DFT results

orthorhombic ordered Sn0.375Si0.125Ge0.5 (space group Pmm2), at 6 GPa / HSE06 (remark: doubtful) / calculated electronic band gap: 0.30 eV